1. FeRuO4 (P21/c): r2SCAN+U average on-site force constant of Fe 199 N/m, average on-site force constant of Ru 491 N/m, average on-site force constant of O 218 N/m